Ba3LaZn4 [P4/mmm, tetragonal]
functional: mBEEF
remark: doubtful: it includes the strain energy of another functional's geometry
E_form: -0.19 eV atom⁻¹

MoPt2Al4 [R-3m, rhombohedral]
functional: DFT (PBEsol)
E_form: -0.70 eV atom⁻¹

BaCu2O3 [Cmmm, orthorhombic]
functional: RPA@r²SCAN
remark: doubtful: it includes the strain energy of another functional's geometry
E_form: -1.42 eV atom⁻¹

ordered Cs0.5K0.5TlSe2 [I422, tetragonal], ordered I422 structure with 33% unlike-atom pairs
functional: PBEsol+D3
remark: doubtful: it includes the strain energy of another functional's geometry
E_form: -0.79 eV atom⁻¹

LiSeAsS [Cm, monoclinic]
functional: DFT-LDA
remark: doubtful: it includes the strain energy of another functional's geometry
E_form: -0.65 eV atom⁻¹

ordered Mg0.5Cd0.5S [P3m1, trigonal]
functional: RPA@r²SCAN
E_form: -1.32 eV atom⁻¹

SnMgO2 [P2_1/m, monoclinic]
functional: r²SCAN+D3(BJ)
remark: doubtful: it includes the strain energy of another functional's geometry
E_form: -2.06 eV atom⁻¹

Zr3Ta3In2 [I4mm, tetragonal]
functional: hybrid DFT (HSE06)
E_form: -0.15 eV atom⁻¹

CeCuPb [P6_3/mmc, hexagonal]
functional: DFT (PBEsol)
E_form: -0.23 eV atom⁻¹

LuGaSn2 [P4/nmm, tetragonal]
functional: DFT (r2SCAN)
E_form: -0.32 eV atom⁻¹

W3SiC [Cmcm, orthorhombic]
functional: optB88-vdW
remark: doubtful: it includes the strain energy of another functional's geometry
E_form: 0.04 eV atom⁻¹

CaGeAs2 [I-42d, tetragonal]
functional: DFT (r2SCAN)
E_form: -0.61 eV atom⁻¹

WMn2 [Fd-3m, cubic]
functional: DFT (PBEsol)
E_form: -0.12 eV atom⁻¹

Sc4Rh3Cu [P4/mmm, tetragonal]
functional: DFT (PBEsol)
E_form: -0.83 eV atom⁻¹

LiSbO2 [P21/m]
functional: MS2
remark: doubtful: it includes the strain energy of another functional's geometry
E_form: -1.59 eV atom⁻¹

Sr2Zn7Al [P-4m2, tetragonal]
functional: hybrid DFT (HSE06)
E_form: -0.20 eV atom⁻¹

Fe3GaZn2 [P4/mmm, tetragonal]
functional: DFT (PBEsol)
E_form: 0.03 eV atom⁻¹

Pt16ZrBi [C2/m]
functional: SOGGA11
E_form: -0.27 eV atom⁻¹

Sc2InAlN4 [Cm]
functional: r²SCAN+rVV10
remark: doubtful: it includes the strain energy of another functional's geometry
E_form: -1.43 eV atom⁻¹

ordered MgMnS1.5Se0.5 [R3m, rhombohedral]
functional: rSCAN
remark: not the ground state; doubtful: it includes the strain energy of another functional's geometry
E_form: -1.31 eV atom⁻¹

Ti2MnRh2PdGa2 [P-4m2, tetragonal]
functional: DFT (r2SCAN)
E_form: -0.72 eV atom⁻¹

YTiPd6 [Pmm2, orthorhombic]
functional: r²SCAN+SOC
remark: doubtful: it includes the strain energy of another functional's geometry
E_form: -0.69 eV atom⁻¹

GeTe5 [Cmcm, orthorhombic]
functional: rVV10
E_form: 0.16 eV atom⁻¹

FeAg2Al3Ga3 [P-62m]
functional: MS-B86bl
remark: doubtful: it includes the strain energy of another functional's geometry
E_form: -0.06 eV atom⁻¹